First-principles data

[r2SCAN-D4//ωB97X-D3(BJ)] the gas-phase dissociation TiCl2(NEtMe) → TiCl(NEtMe) + Cl (remark: not checked against measurements): bond cleavage energy at 0 K = 4.97 eV
[ωB97M-V//ωB97X-D3(BJ)] the gas-phase dissociation IrCl3(OH) → IrCl2(OH) + Cl (remark: not checked against measurements; a ground state's spin is unsure): bond cleavage energy at 0 K = 2.25 eV
[CCSD(T)//ωB97X-D3(BJ)] gas-phase dissociation AsCl2(SMe) → AsCl(SMe) + Cl (remark: not checked against measurements): bond cleavage energy at 0 K = 3.17 eV
[CCSD(T)//ωB97X-D3(BJ)] the gas-phase dissociation HNSi → SiN + H, parent molecule: iminosilylene (remark: not checked against measurements): bond cleavage energy at 0 K = 5.50 eV